gas-phase dissociative ionization e⁻ + MoO2MeCl → Mo(O)MeCl⁺ + O + 2 e⁻ / ωB97M-V//ωB97X-D3(BJ) (remark: not checked against measurements) / thermodynamic threshold (T = 0 K): 14.63 eV
the gas-phase dissociative ionization e⁻ + H2S → SH + H⁺ + 2 e⁻ / B2GP-PLYP-D3(BJ)//ωB97X-D3(BJ) (remark: not checked against measurements) / thermodynamic threshold (T = 0 K): 17.31 eV
formation of the SO2⁺/Cl⁻ ion pair in electron collisions with free SO2Cl molecules / r2SCAN-D4//ωB97X-D3(BJ) (remark: not checked against measurements) / thermodynamic threshold (T = 0 K): 9.33 eV
the gas-phase dissociative electron attachment e⁻ + SiFClBr2 → SiFClBr + Br⁻ / B2GP-PLYP-D3(BJ)//ωB97X-D3(BJ) (remark: not checked against measurements) / thermodynamic threshold (T = 0 K): 0.69 eV
electron ionization of gaseous LaBr2(NH2) with neutral loss of LaBr2 to leave NH2⁺ and 2 free electrons / r2SCAN-D4//ωB97X-D3(BJ) (remark: not checked against measurements) / thermodynamic threshold (T = 0 K): 15.13 eV
gas-phase dissociative electron attachment e⁻ + BH2(OSiMe3) → BH(OSiMe3)⁻ (rearranged) + H / B2GP-PLYP-D3(BJ)//ωB97X-D3(BJ) (remark: not checked against measurements) / thermodynamic threshold (T = 0 K): 3.04 eV
reaction CHFClI(g) + e⁻ → CFClI⁺(g) + H(g) + 2e⁻ / CCSD(T)//ωB97X-D3(BJ) / thermodynamic threshold (T = 0 K): 11.95 eV
formation of the C2H5⁺/Br⁻ ion pair in electron collisions with free C2H5Br molecules, parent molecule: bromoethane / CCSD(T)//ωB97X-D3(BJ) (remark: not checked against measurements) / thermodynamic threshold (T = 0 K): 7.77 eV
dissociative attachment of a free electron to ReH4 (gas phase, products ReH3⁻ and H) / PBE0-D3(BJ)//ωB97X-D3(BJ) (remark: not checked against measurements) / thermodynamic threshold (T = 0 K): 1.50 eV
electron-attachment-induced SiH3 loss from gas-phase Ga(SiH3)3 giving Ga(SiH3)2⁻ / CCSD(T)//ωB97X-D3(BJ) (remark: not checked against measurements) / thermodynamic threshold (T = 0 K): 0.91 eV
gas-phase dissociative electron attachment e⁻ + PhNHMe → C6H6N⁻ (SMILES [NH]c1ccccc1) + CH3, parent molecule: N-methylaniline / r2SCAN-D4//ωB97X-D3(BJ) (remark: not checked against measurements) / thermodynamic threshold (T = 0 K): 1.26 eV
reaction MoCl4(NH2)(g) + e⁻ → MoCl3(NH2)⁺(g) + Cl(g) + 2e⁻ / r2SCAN-D4//ωB97X-D3(BJ) (remark: not checked against measurements) / thermodynamic threshold (T = 0 K): 10.53 eV
the gas-phase dissociative ionization e⁻ + MoO2(Me-amd) → MoO(Me-amd) + O⁺ + 2 e⁻, Me-amd: N,N'-dimethylacetamidinato / PBE0-D3(BJ)//ωB97X-D3(BJ) (remark: not checked against measurements) / thermodynamic threshold (T = 0 K): 20.52 eV
dissociative ionization of gaseous Rh(CO)(PF3) to Rh(PF3)⁺ + CO + 2e⁻ by electron impact / PBE0-D3(BJ)//ωB97X-D3(BJ) (remark: not checked against measurements) / thermodynamic threshold (T = 0 K): 9.36 eV
the gas-phase dissociative electron attachment e⁻ + CrO2(NH2)2 → CrO2(NH2) + NH2⁻ / PBE0-D3(BJ)//ωB97X-D3(BJ) (remark: not checked against measurements; the double hybrid and the other functionals disagree; a structure keeps a stray imaginary mode) / thermodynamic threshold (T = 0 K): 2.03 eV
gas-phase DEA reaction OsO3F2 + e⁻ → OsO3F + F⁻ / ωB97M-V//ωB97X-D3(BJ) (remark: not checked against measurements) / thermodynamic threshold (T = 0 K): -0.48 eV
gas-phase dissociative ionization e⁻ + CoMe(CO)3 → CoMe(CO)2 + CO⁺ + 2 e⁻ / B2GP-PLYP-D3(BJ)//ωB97X-D3(BJ) (remark: not checked against measurements; the double hybrid and the other functionals disagree; a ground state's spin is unsure) / thermodynamic threshold (T = 0 K): 16.30 eV
gas-phase dissociative electron attachment e⁻ + imidazole → C3H3N2⁻ (SMILES C1=CN=C[N]1) + H / PBE0-D3(BJ)//ωB97X-D3(BJ) (remark: not checked against measurements) / thermodynamic threshold (T = 0 K): 1.55 eV
ion-pair process e⁻ + Mo(C2H4)(CO) → [Mo(C2H4)]⁻ + [CO]⁺ + e⁻ (gas phase) / ωB97M-V//ωB97X-D3(BJ) (remark: not checked against measurements; a ground state's spin is unsure; spin-contaminated) / thermodynamic threshold (T = 0 K): 14.75 eV
gas-phase ion-pair formation e⁻ + SnEt2 → SnEt⁺ + C2H5⁻ + e⁻ / ωB97M-V//ωB97X-D3(BJ) (remark: not checked against measurements) / thermodynamic threshold (T = 0 K): 9.05 eV
the gas-phase dissociative electron attachment e⁻ + Rh(dmae)2 → Rh(dmae)⁻ + dmae, dmae: 2-dimethylaminoethoxo / PBE0-D3(BJ)//ωB97X-D3(BJ) (remark: not checked against measurements; a ground state's spin is unsure) / thermodynamic threshold (T = 0 K): 4.16 eV
reaction SnFBr(g) + e⁻ → SnF⁺(g) + Br(g) + 2e⁻ / ωB97M-V//ωB97X-D3(BJ) (remark: not checked against measurements) / thermodynamic threshold (T = 0 K): 10.61 eV
the gas-phase dissociative ionization e⁻ + Hthd → (CH3)3CC(OH)CHCO + tBu⁺ + 2 e⁻, parent molecule: 2,2,6,6-tetramethyl-3,5-heptanedione (enol) / B2GP-PLYP-D3(BJ)//ωB97X-D3(BJ) (remark: this method's mean absolute error is over its lab check's limit) / thermodynamic threshold (T = 0 K): 10.21 eV
the gas-phase dissociative electron attachment e⁻ + HfH(iPr)3 → HfH(iPr)2 + iPr⁻ / ωB97M-V//ωB97X-D3(BJ) (remark: not checked against measurements) / thermodynamic threshold (T = 0 K): 3.54 eV
the gas-phase ion-pair formation e⁻ + Nb(NtBu)(NEt2)3 → Nb(NEt2)3⁺ (rearranged) + NtBu⁻ + e⁻ / ωB97M-V//ωB97X-D3(BJ) (remark: not checked against measurements) / thermodynamic threshold (T = 0 K): 10.18 eV
formation of the SnF⁺/NH2⁻ ion pair in electron collisions with free SnF(NH2) molecules / r2SCAN-D4//ωB97X-D3(BJ) (remark: not checked against measurements) / thermodynamic threshold (T = 0 K): 10.04 eV
gas-phase ion-pair formation e⁻ + InMe3(PMe3) → InMe2(PMe3)⁺ + CH3⁻ + e⁻ / ωB97M-V//ωB97X-D3(BJ) (remark: not checked against measurements) / thermodynamic threshold (T = 0 K): 7.55 eV
gas-phase dissociative electron attachment e⁻ + IrCp(PF3) → Ir(PF3)⁻ + Cp / B2GP-PLYP-D3(BJ)//ωB97X-D3(BJ) (remark: not checked against measurements; a ground state's spin is unsure) / thermodynamic threshold (T = 0 K): 1.87 eV
electron-induced loss of a singly charged hydrogen cation from gas-phase InH2(OH) leaving neutral InH(OH) and 2 free electrons / ωB97M-V//ωB97X-D3(BJ) (remark: not checked against measurements) / thermodynamic threshold (T = 0 K): 16.42 eV
gas-phase dissociative ionization e⁻ + SiH2(NEtMe) → SiH2⁺ + NEtMe + 2 e⁻ / r2SCAN-D4//ωB97X-D3(BJ) (remark: not checked against measurements) / thermodynamic threshold (T = 0 K): 11.93 eV
the gas-phase dissociative ionization e⁻ + GaH3(OH2) → GaH3⁺ (as loosely held pieces) + H2O + 2 e⁻ / B2GP-PLYP-D3(BJ)//ωB97X-D3(BJ) (remark: not checked against measurements) / thermodynamic threshold (T = 0 K): 10.59 eV
dissociative attachment of a free electron to TiH3Cl (gas phase, products TiH2Cl⁻ and H) / r2SCAN-D4//ωB97X-D3(BJ) (remark: not checked against measurements) / thermodynamic threshold (T = 0 K): 0.92 eV